Y₆ScInN₈ [#10] (-1.5% biaxial strain in the (100) plane) was studied in r²SCAN, where its strain energy equals 7.709 meV/atom and its half-trace of the in-plane stress tensor (compression negative) equals -5.837 GPa.
kesterite Cu2ZnSnSe4 [I-4] (+4.5% shear strain between [100] and [001]) was studied in GGA-PBEsol, where its strain energy equals 5.070 meV/atom and its tangential stress equals 1.599 GPa.
Within rev-vdW-DF2, WSSe [#187] (-1% biaxial strain in the (0001) plane) is found to have a strain energy of 3.294 meV/atom and a half-trace of the in-plane stress tensor (compression negative) of -2.682 GPa.
Within GGA-PBEsol, TaNbO₅ [#6] (+0.8% biaxial strain in the (001) plane) is found to have a strain energy of 2.175 meV/atom and a half-trace of the in-plane stress tensor (compression negative) of 3.561 GPa.